According to transition-state theory on optB88-vdW//r2SCAN+rVV10 (no better than guessing on published processes), the initial uptake of Hf(NO3)4 with no inhibitor on clean Cu(111) vs. SiOCH modelled as methylated a-SiO2 with 2.8 Si-CH3/nm² and 1.4 OH/nm² (10 Pa precursor partial pressure) (remark: r2SCAN+rVV10 missed its lab check on sticking probabilities; first steps on ideal surfaces, not a film's selectivity; one patch of a glass that a learned potential made; the slab may have a lower form; this approach missed its lab check on selectivity; uptake on Cu(111) may be too high; uptake on SiOCH may be too high) has a log10 of the Cu(111)/SiOCH uptake rate ratio at 150 °C of 0.0, a log10 of the Cu(111)/SiOCH uptake rate ratio at 250 °C of 0.5 and a log10 of the Cu(111)/SiOCH uptake rate ratio at 350 °C of 1.3.